Simulation summary

Compound; Symmetry; Method; Volume [Å³ per atom]
CoPtNiSi6; P3m1; MACE-MPA-0 (machine-learned potential); 14.2